{"compound": "ReCoSr2O6", "space_group": "P21/c", "method": "r2SCAN+U", "electric field gradient V_zz at Sr [×10²¹ V/m²]": -3.23, "Sr quadrupolar asymmetry parameter η_Q": 0.81, "magnitude of the Sr quadrupole coupling constant [MHz]": 23.8, "highest-frequency Sr NQR line [MHz]": 3.75, "electric field gradient V_zz at Co [×10²¹ V/m²]": 9.73, "Co quadrupolar asymmetry parameter η_Q": 0.56}
{"compound": "NpLi2K2S4", "space_group": "C2/m", "method": "r2SCAN", "width of the fully spin-polarized energy window below the VBM [eV]": 0.80, "absolute difference between majority- and minority-spin CBM energies [eV]": 0.93}
{"compound": "InTi6Ge", "space_group": "Amm2", "method": "r2SCAN", "ρ [g/cm³]": 5.75}
{"compound": "Sc6PtSe3S2", "space_group": "C2/m", "method": "r2SCAN", "bulk resistivity times mean free path along the axis where the product is largest [×10⁻¹⁶ Ω m²]": 40.0}